Calculated properties

PhSH adsorbed on amorphous SiO2 with 2.1 OSiMe3 and 2.1 OH per nm², molecular adsorption, coverage 0.69 nm⁻² by r²SCAN+rVV10 (remark: one small patch, and a learned potential made the glass) => length of the shortest O-H···S H-bond, measured from the surface H atom to the acceptor 2.23 angstrom, largest-magnitude change in S-C bond length on adsorption (signed) 0.010 angstrom